Computed values

| crystal | symmetry | method | total moment μ<sub>tot</sub> [μB per formula unit] | magnetisation μ<sub>0M</sub> [T] |
|---|---|---|---|---|
| CmCoH<sub>6</sub> | R-3m | r2SCAN meta-GGA | 7 | 1.32 |